First-principles data

Ga₂Nb₃ (100) (P4/mbm), 6.9 Å slab; PBE; γ_surf 2.45 J m⁻²
Ag₅Co₂Pd₂Sn₃ (P3m1); PBEsol; volume 16.5 A^3/atom
AlPdZn (110) (F4̄3m), 4.1 Å slab; PBEsol; γ_surf 1.20 J m⁻²
α-OSn; LDA; electronic density of states at the Fermi level N(EF) 0.060 states/eV per atom
FeI2 (P-3m1), sheet, 2 layers; LDA (remark: not the ground state); workfunction 5.03 eV
cubic GaMo₄S₈ (001), 9.7 Å slab; PBEsol; D(E) averaged from about 0.2 eV below to about 0.2 eV above EF 0.411 states/eV per atom; spin polarization P close to the Fermi level -3.95 %; maximum atom-resolved spin moment 0.115 μB
KNa₅Sb₂ (P3m1); PBEsol; volume 30.8 A^3/atom
GeSe₂Sn (Pmc2₁), two-dimensional (2D) nanosheet, thickness of 3 layers; HSE06@PBE; theoretical minimum direct band gap 0.992 eV
wurtzite AlAs (101̄0), 6.9 Å slab; PBE+D3(BJ); valence band maximum below the vacuum level 5.30 eV [measured: AlAs (F-43m): ionisation energy 6 eV]
HfO2 (P42/nmc), (100) surface, 10.7 Å film; r2SCAN (remark: doubtful: it includes the strain energy of another functional's geometry); γ_surf 1.34 J m⁻²
SrGaAl2As (P3m1), Cd substituting for Ga, 1 in 6; r2SCAN; D(E) averaged from about 0.4 eV below to about 0.4 eV above EF 0.233 states/eV per atom
antifluorite GeMg₂ (Fm3̄m); PBE; a-axis length 6.420 angstrom [measured: a = 6.378 Å]
GaAl5N6 (P31m); HSE06@PBE; theoretical band gap Eg 5.13 eV
alpha-cristobalite-like CO₂ (101) (P4₁2₁2), 9.9 Å slab; HSE03; theoretical minimum direct band gap 6.369 eV
As₂Ge₂Te₅ (P3̄m1), point defect B_{Ge}, 1 out of 8; HSE06 (remark: doubtful: the step to a band edge, which was taken from another method's bands, may not hold here); theoretical E_gap (HOMO-LUMO) 0.000 eV
GaTe (I4/mcm); PET-MAD-S 1.6 (machine-learned potential); enthalpy of formation -0.26 eV atom⁻¹ [measured: GaTe (C2/m): formation enthalpy -78 kJ/mol (298 K, calorimetry)]